First-principles data

harmonic transition-state theory on rev-vdW-DF2 gives the reaction Al(iPr-amd)Cl2* → AlCl2* + iPr-amd* on Al/Cu-terminated η2-CuAl(001) (axes b < c < a) (iPr-amd: N,N'-diisopropylacetamidinate) (remark: this method missed its lab check on barriers) a log10 of the forward rate constant in s⁻¹ at 200 °C of 10.1, a log10 of the forward rate constant in s⁻¹ at 300 °C of 10.5, a log10 of the forward rate constant in s⁻¹ at 400 °C of 10.8, a log10 of the reverse rate constant in s⁻¹ at 300 °C, per site at unit coverages of 9.4 and a log10 γ at 300 °C, γ = reaction probability per gas-surface collision of 0.0.
harmonic transition-state theory on r2SCAN+rVV10//rev-vdW-DF2 predicts that the bond-breaking step RuF₅* → RuF₄* + F* on zinc-precovered ruthenium (0001), 15.7 Zn nm⁻² (1.02 nm² surface supercell) (remark: the same calculation in rev-vdW-DF2 missed its lab check on clean surfaces' barriers; an adsorbed state may be short-lived; it may split as it lands; may be too fast, as any rise to the separated fragments isn't counted) has a log10 of the forward rate constant in s⁻¹ at 200 °C of 9.2, a log10 of the forward rate constant in s⁻¹ at 300 °C of 9.6 and a log10 of the forward rate constant in s⁻¹ at 400 °C of 9.9.
harmonic transition-state theory on RPBE//rev-vdW-DF2 predicts that the reaction Al(Me-amd)(CH3)2* → Al(CH3)2* + Me-amd* on Al/Cu-terminated θ-CuAl2(101) (Me-amd: N,N'-dimethylacetamidinate) (remark: the reactant is unbound in this method, so this means little) has a log10 of the forward rate constant in s⁻¹ at 200 °C of 11.0, a log10 of the forward rate constant in s⁻¹ at 300 °C of 11.3 and a log10 of the forward rate constant in s⁻¹ at 400 °C of 11.6.
harmonic transition-state theory on rev-vdW-DF2 gives CH3NH2* → CH2NH2* + H* over the clean Al-terminated D023-ZrAl3(110) surface (remark: this method missed its lab check on barriers) a log10 of the forward rate constant in s⁻¹ at 200 °C of -2.0, a log10 of the forward rate constant in s⁻¹ at 300 °C of 0.5, a log10 of the forward rate constant in s⁻¹ at 400 °C of 2.4, a log10 of the reverse rate constant in s⁻¹ at 300 °C, per site at unit coverages of -0.8 and a log10 γ at 300 °C, γ = reaction probability per gas-surface collision of -6.7.